1. NiTe in R3m, sheet, 2 layers: r2SCAN+D3(BJ) theoretical bandgap 0.0 eV
2. Mg5RhAg in #123: PBEsol density of states within about 0.4 eV of the Fermi energy 0.409 states/eV per atom